r2SCAN+rVV10 gives C8H32Mg2N2O24 (space group P-1) an E(VB) − E(VB−1) of 0.19 eV.

DFT (r2SCAN) gives Sr(IO$_3$)$_2$·H$_2$O (space group C2/c) an E(VB) − E(VB−1) of 0.14 eV.

DFT (r2SCAN) predicts that BaTiNb2O8 (space group C2/m) has an E(VB) − E(VB−1) of 0.07 eV.

r2SCAN+rVV10 predicts that CH4CsN3 (space group Pnma) has an E(VB) − E(VB−1) of 0.04 eV.

r2SCAN+rVV10 gives In3AlAs4 (space group P-43m) an E(VB) − E(VB−1) of 0.00 eV.

DFT (r2SCAN) gives CsRbMgPb (space group Ama2) an E(VB) − E(VB−1) of 0.08 eV.

DFT (r2SCAN) gives arsenopyrite-type RhP2 (space group P21/c) an E(VB) − E(VB−1) of 0.00 eV.

r2SCAN+rVV10 gives AcSBr (space group P2$_1$/c) an E(VB) − E(VB−1) of 0.00 eV.

DFT (r2SCAN) predicts that PbCuAsO$_4$ (space group P-1) has an E(VB) − E(VB−1) of 0.42 eV.

DFT (r2SCAN) predicts that CdPaTaO$_6$ (space group P-31c) has an E(VB) − E(VB−1) of 0.00 eV.

DFT (r2SCAN) predicts that MgScGaS$_4$ (space group Imma) has an E(VB) − E(VB−1) of 0.00 eV.

r2SCAN+rVV10 predicts that C$_{16}$H$_{26}$N$_2$S$_2$ (space group P-1) has an E(VB) − E(VB−1) of 0.20 eV.